{"compound": "the gas-phase silylation MnCp2 + SiH4 → Mn(SiH3)Cp + CpH", "method": "ωB97X-D3(BJ)", "remark": "a ground state's spin is unsure", "R_Mn–C (reacting bond in reactant 1) [Å]": 2.39, "Mayer bond index for the Mn-C bond that reacts in the first reactant": 1.41, "Hirshfeld charge of Mn in the first reactant [e]": 0.37}